First-principles data

According to DD-PBE0 on HSE06 geometries, F replacing O complexed with La replacing Hf (FO–LaHf) in baddeleyite-type HfO₂ (charge -1, spin 1/2, on the O site with 3 Hf at a mean 2.08 Å, about C1 symmetry, nucleus: Hf with 7 O at 2.05 to 2.23 Å, 3.36 Å from the atom with the most spin) (remark: hardly checked against measurements for such a metal; this charge is never the stable one; the orbital term is left out, and may be large; the isotropic part lacks core polarization) has an isotropic hyperfine coupling constant of ¹⁷⁷Hf of 18.2 MHz and a ¹⁷⁷Hf anisotropic hyperfine parameter b (A∥ = a + 2b) of -0.93 MHz.